We ran PBE0-D3(BJ)//ωB97X-D3(BJ) on the gas-phase dissociative electron attachment e⁻ + GaMe2(GeH3) → GaMe(GeH3) + CH3⁻ (remark: not checked against measurements) and found that its 0 K thermochemical limit for the reaction is 3.11 eV. When phosphorus at the oxygen position in alpha-alumina (R-3c, No. 167) (charge 0, spin 1/2, about C2 symmetry, nucleus: P with 4 Al at 2.12 to 2.24 Å, part of the defect and with the most spin) is calculated with r2SCAN on HSE06 geometries (remark: the isotropic part lacks core polarization), the isotropic hfcc a(³¹P) is 178 MHz and the ³¹P anisotropic hyperfine coupling constant b (A∥ = a + 2b) is 267 MHz. We ran r2SCAN meta-GGA on the Σ67 [1-10](337) STGB in fcc Ir (remark: this method missed its lab check) and found that its EGB is 1.388 J m⁻² and its grain boundary expansion (excess volume per unit area) is 0.25 Å. We ran DD-RSH-CAM on the manganese interstitial in zirconia (ZrO2) (Pca21, No. 29) (remark: a lower state may be missing; this method missed its lab check on levels) and found that its ZPL position for electron capture by a center of charge +3 is 3.59 eV, its Franck-Condon shift dFC for capture of an electron by a center of charge +3 is 1.61 eV, its average phonon energy for electron capture in charge state +3 is 78 meV, its classical electron capture barrier ΔEb (initial charge +3) is 0.61 eV, its PL peak position for radiative electron capture by the +3 charge state is 1.99 eV and its 300 K emission peak width (FWHM) for capture of a CBM electron by the +3 charge state is 0.88 eV.